At the MACE-MPA-0 (machine-learned potential) level, Fe3Pt2Co3 in R-3m shows a lowest optical phonon frequency at Γ (imaginary shown as negative) of 51.07 cm-1.
According to DFT (LDA), Al6Mn2LuLa in Fm-3m has a compression modulus of 98 GPa.
At the DFT (PBEsol) level, ZrLiCsF6 in P312 shows a volume of 18.4 Å^3/atom.
At the optB88-vdW level, PbNi9Fe2 in P4/mmm shows a total magnetic moment per atom of 0.83 Bohr magnetons per atom.
At the PBEsol+DMFT level, InNb2O6 in C2/m (under 8 GPa pressure) shows a highest long-lived on-site d-electron moment in the paramagnetic (PM) phase of 0.234 μB, a largest instantaneous d-electron local moment of 1.406 μB and a mass enhancement factor of 1.241.
At the DFT (PBEsol) level, Al7As4Sb3 in R3 (uniaxial strain ∥ [0001]: +1.6%) shows an electron effective mass m* of 0.32 mₑ.
At the rVV10 level, C24H10F24N10Ir2 in P-1 shows a modulus of rigidity (Hill average) of 3.94 GPa, an aggregate Young's modulus Y (VRH) of 10.54 GPa and a Voigt-Reuss-Hill Poisson ratio ν_VRH of 0.337.
According to DFT (r2SCAN), Ta4SrO11 in P6_322 has a calculated min. direct gap of 4.120 eV.
According to DFT (PBEsol), SrWO4 (strontium tungsten oxide) in I4_1/amd has a calculated min. direct gap of 4.472 eV.
At the hybrid DFT (HSE06) level, Lu2SbBi in R-3m (remark: without LO-TO splitting) shows a highest optical phonon frequency at Γ of 137 cm-1.
According to DSH, Zn4HgMg3Se8 in P3m1 (-1% isotropic strain within the (0001) plane) has a calculated E_gap of 1.95 eV.
At the AM05 level, Sr3BaS4 in P4/mmm (remark: doubtful) shows an electron effective mass m* of 0.41 mₑ.